Simulation summary

At the HSE06 ΔSCF on r²SCAN+rVV10 geometries level, an N atom (in C12H33HfN4; bonded to 2 C and Hf; one of 3 alike) of reacted Hf(NEtMe)4 (turned into C12H33HfN4 (with H from the slab, on O)) on amorphous HfO₂ with 6.7 OH groups/nm² (coverage 0.42 per nm²) (remark: its lab check passed, but had no case like this; one small patch, and a learned potential made the glass; other products may be lower) shows a BE(N 1s) relative to E_vac of the surface prior to adsorption (single-line experimental calibration) of 401.58 eV.

According to HSE06 ΔSCF on r²SCAN+rVV10 geometries, an N atom (in H3N2; bonded to 2 H and N, and to Ti of the surface) of the adsorbed product of the step N2H4 → NHNH2* + H* (N2H4 dissociates at a bond to H) on bare rutile TiO2(110) (coverage 0.87 per nm²) (remark: the product may have lower forms) has a BE(N 1s) relative to E_vac of the surface prior to adsorption (single-line experimental calibration) of 406.49 eV.

At the HSE06 ΔSCF on r²SCAN+rVV10 geometries level, a surface N atom (bonded to 2 H and Al, and to Mg of the adsorbate; donating an H bond to N; level with the adsorbate-free surface's top heavy atom) beside the adsorbed product of the step N-H* + MgCp2 → N-Mg(C5H5)* + CpH on AlN(101̄0) with one NH₂ on each surface Al atom and one H on each surface N atom (coverage 1.08 per nm²) (remark: its lab check passed, but had no case like this; the product may have lower forms) shows a BE(N 1s) relative to E_vac of the surface prior to adsorption (single-line experimental calibration) of 402.45 eV and a ΔE_B(N 1s) relative to the substrate line of 1.51 eV.

At the r²SCAN ΔSCF on r²SCAN+rVV10 geometries level, an N atom (bonded to 2 H and N, and to Cu of the surface) of intact adsorbed tBuNHNH2 on bare (111)-oriented copper surface (coverage 1.14 per nm²) (remark: its lab check passed, but had no case like this) shows a N 1s binding energy (referenced to the Fermi level, calibrated to one measured line) of 400.82 eV.